| crystal | symmetry | theory | signed distance to the hull of all other phases (positive above) [meV per atom] |
|---|---|---|---|
| Rb2LiIrF6 | Fm-3m | DFT (r2SCAN) | 8 |
| Bi2GeTeO8 | P-1 | DFT (r2SCAN) | 23 |
| BiMnTaO6 | P-31c | r2SCAN+U | 17 |
| Ga2Cr3O8 | P1 | r2SCAN+U | 51 |
| Fe3TiO6 | P1 | r2SCAN+U | 51 |
| Sr5La2V2O11 | I4/mmm | r2SCAN+U | 44 |
| AlTiTaO6 | P2 | DFT (r2SCAN) | 17 |
| V2O3F | Amm2 | r2SCAN+U | 5 |